{"formula": "GaFeAg2O4", "sg": "P-3m1", "xc": "hybrid DFT (HSE06)", "sizes of the largest moments within atomic spheres (Fe) [μB]": 4.04, "sizes of the largest moments within atomic spheres (O) [μB]": 0.28}
{"formula": "Al3Ni2Sc", "sg": "P6/mmm", "xc": "DFT (r2SCAN)", "plasma frequency [eV]": 3.83, "rms Fermi velocity [×10⁵ m/s]": 4.57, "resistivity times mean free path [×10⁻¹⁶ Ω m²]": 16.9, "lowest plasma frequency [eV]": 3.42, "highest plasma frequency [eV]": 4.54, "resistivity times mean free path along best axis [×10⁻¹⁶ Ω m²]": 13.3}
{"formula": "PuAg3I2Cl6", "sg": "C2/m", "xc": "r2SCAN+U", "nearest neighbours (Pu–Cl) [Å]": 2.62, "nearest neighbours (Ag–Cl) [Å]": 2.77, "nearest neighbours (Ag–I) [Å]": 2.79}
{"formula": "Ag6AsCl12", "sg": "R-3", "xc": "r2SCAN+rVV10", "computed band gap [eV]": 0.00}
{"formula": "Mn2Pr3Sb3O14", "sg": "R-3m", "xc": "r2SCAN+U", "elastic constant (C11) [GPa]": 280, "elastic constant (C12) [GPa]": 105, "elastic constant (C13) [GPa]": 114, "elastic constant (C33) [GPa]": 280, "elastic constant (C44) [GPa]": 92.4, "elastic constant (C14) [GPa]": 7.4}
{"formula": "SrP4", "sg": "P2_1/c", "xc": "r2SCAN+rVV10", "nearest neighbours (P–P) [Å]": 2.16, "nearest neighbours (Sr–P) [Å]": 3.01}
{"formula": "Cu6PtRh", "sg": "P4/mmm", "xc": "DFT (r2SCAN)", "states at the Fermi level per eV per atom of its element (Rh 4d)": 1.52, "states at the Fermi level per eV per atom of its element (Pt 5d)": 0.49, "states at the Fermi level per eV per atom of its element (Cu 3d)": 0.31}
{"formula": "SnY5Se4", "sg": "I4/m", "xc": "r2SCAN+rVV10", "band centre from the Fermi level (filled shells, Se 4p) [eV]": -5.10}
{"formula": "Cr2ReO6", "sg": "P42/mnm", "xc": "r2SCAN+U", "gap slope with pressure [meV/GPa]": -2.4, "computed gap slope with log volume [eV]": 0.57, "computed least direct gap slope with log volume [eV]": 2.88, "log moment slope with log volume": 0.14, "hydrostatic bulk modulus [GPa]": 235}
{"formula": "Ru5NbZr2Si2", "sg": "P4/mbm", "xc": "DFT (r2SCAN)", "colour CIELAB (L*)": 79, "colour CIELAB (a*)": 0.00, "colour CIELAB (b*)": -1, "colour CIELAB (C*)": 1}
{"formula": "In2CuAsSe2", "sg": "I-4m2", "xc": "r2SCAN+rVV10", "field gradient Vzz (Se) [×10²¹ V/m²]": -14.6, "field gradient's asymmetry (Se)": 0.75}
{"formula": "CaPt2ZnAl", "sg": "I-4m2", "xc": "DFT (r2SCAN)", "mean Bader basin volume (Ca) [Å³]": 13.3, "mean Bader basin volume (Pt) [Å³]": 29.5, "mean Bader basin volume (Zn) [Å³]": 13.5, "mean Bader basin volume (Al) [Å³]": 7.2}